First-principles data

r²SCAN run on potassium tetracyanothallate(III) (I41/a) finished: electron mass (in the ab plane) = 3.3 m_e, electron mass (along c) = 5.4 m_e
r²SCAN run on lithium barium phosphate (P63) finished: distance to the next valence band = 0.00 eV
HSE run on wurtzite-derived MoZn3N4 finished: calculated least direct gap = 3.56 eV, calculated band gap with spin-orbit coupling = 3.28 eV
r2SCAN+rVV10 run on potassium calcium thulium bromide KCaTmBr6 (P-31c) finished: electron effective mass = 3.00 m_e
r2SCAN+U shifted to the HSE06 gap run on BaSrYWO6 (P-1) finished: refractive index at 589 nm (at 44° from a) = 1.94, refractive index at 589 nm (nearly perpendicular to the ac plane) = 2.35, refractive index at 589 nm (at 44° from c) = 2.76
r²SCAN run on calcium yttrium palladium boride CaYPd8B2 (P6/mmm) finished: mean Bader basin volume (Ca) = 12.6 Å³, mean Bader basin volume (Y) = 17.0 Å³, mean Bader basin volume (Pd) = 18.3 Å³, mean Bader basin volume (B) = 7.1 Å³
r²SCAN run on LaNi2Al10 (Cmcm) finished: plasma frequency = 3.94 eV, rms Fermi velocity = 4.48 ×10⁵ m/s, resistivity times mean free path = 15.5 ×10⁻¹⁶ Ω m², lowest plasma frequency = 3.44 eV, highest plasma frequency = 4.29 eV, resistivity times mean free path along best axis = 13.6 ×10⁻¹⁶ Ω m²
r²SCAN run on Y2Co2Ga (Immm) finished: volume = 19 Å³/atom
r²SCAN run on intermetallic Mg4NbPd5 (P4/mmm) finished: formation energy = -0.6 eV/atom
r²SCAN run on scandium zirconium iridium telluride Sc3Zr3IrTe2 (P-62m) finished: mean Bader charge (Sc) = 1.31 e, mean Bader charge (Zr) = 0.93 e, mean Bader charge (Ir) = -3.12 e, mean Bader charge (Te) = -1.80 e
r²SCAN run on Al2Ir2CoFeZr2 (P-4m2) finished: sizes of spin moments (with spin-orbit coupling, Co) = 1.46 μB
r²SCAN run on CoSb2 (Pnnm) finished: interband ε2 (3 eV) = 30, interband ε2 (5 eV) = 10
r2SCAN+U+rVV10 run on MnCs2ICl6 (I4/mmm) finished: magnetic moment = 0.0 μB/atom
r²SCAN run on intermetallic SrAu5 (F-43m) finished: absorption of a small sphere in water (400 to 700 nm) = 20 μm²/μm³, absorption of a small sphere in water (700 to 1350 nm) = 5.4 μm²/μm³
r²SCAN run on scandium copper silicide ScCuSi3 (P2/m) finished: elastic constant (C46) = 4.4 GPa
r²SCAN run on MnRh3Zn3 (R-3m) finished: field gradient Vzz (Mn) = 6.22 ×10²¹ V/m², field gradient's asymmetry (Mn) = 0.00, quadrupole coupling size (Mn) = 49.6 MHz, highest NQR line (Mn) = 14.9 MHz, field gradient Vzz (Rh) = 5.92 ×10²¹ V/m², field gradient's asymmetry (Rh) = 0.15
r2SCAN+rVV10 shifted to the HSE06 gap run on C6H8N2O2 (P21/c) finished: calculated onset above band gap = 0.11 eV, onset of direct absorption at 10 per μm = 3.20 eV, direct absorption at 589 nm = 0.00 per μm, efficiency of an ideal solar cell 0.5 μm thick by direct absorption = 2.7 %
HSE run on Cu(IO3)2·2H2O (P21/c) finished: calculated band gap = 4.0 eV
r2SCAN+U run on thallium molybdenum fluoride Tl3MoF6 (R-3m) finished: effective density of valence states at 300 K = 8.5e+20 per cm³, distance to the next valence band of its spin = 0.02 eV, distance to the valence top of the other spin = 1.35 eV
r2SCAN+rVV10 run on ZrK2I2Cl4 (I4/mmm) finished: volume = 32 Å³/atom
r²SCAN run on Y8C3OSe4 (R-3m) finished: states at the Fermi level per eV per atom of its element (Y 4d) = 0.44, states at the Fermi level per eV per atom of its element (C 2p) = 0.066, states at the Fermi level per eV per atom of its element (O 2p) = 0.031, states at the Fermi level per eV per atom of its element (Se 4p) = 0.056
r2SCAN+rVV10 run on Ca8As5H (I-4) finished: electron mass (in the ab plane) = 2.9 m_e, electron mass (along c) = 1.8 m_e
r2SCAN+rVV10 run on calcium indium phosphide CaInP (Pnma) finished: calculated least direct gap = 0.37 eV
r2SCAN+U run on Li4CrO9P2 (P-1) finished: mean Bader charge (Li) = 0.91 e, mean Bader charge (Cr) = 2.13 e, mean Bader charge (P) = 3.87 e, mean Bader charge (O) = -1.50 e